DFT-r2SCAN gives monoclinic Li2Sr3Al2ON4 in P21/c a density of 4.12 g/cm³, an energy above competing phases of 45 meV/atom and a cohesive energy of 4.53 eV/atom.

DFT-r2SCAN gives Y17Zr20N40 in R3m an energy above competing phases of 52 meV/atom, a cohesive energy of 6.77 eV/atom and a states at Fermi level of 0.15 per eV per atom.